First-principles data

crystal & case & method & remark & log10 of the net rate per site in s⁻¹ at 150 °C, ignoring competing reactions & log10 of the net rate per site in s⁻¹ at 250 °C, ignoring competing reactions & log10 of the net rate per site in s⁻¹ at 350 °C, ignoring competing reactions \\
\hline
amorphous SiO$_{2}$ with 4.1 OH per 100 Å² of surface & reaction O-H* + AlMe2(OiPr) → O-AlMe(OiPr)* + CH4 (AlMe2(OiPr) = isopropoxodimethylaluminium) at a full inhibitor layer of bis(dimethylamino)dimethylsilane (bound by SiMe2(NMe2)2 + H* → SiC4H12N* + C2H7N; 2.1 per nm²), 1.45 nm² cell, gas at 10 Pa & transition-state theory on optB88-vdW//r2SCAN+rVV10 & not checked against measurements; one patch of a glass that a learned potential made; the slab has a lower form; with estimated vibrations & -0.7 & -0.8 & -1.1 \\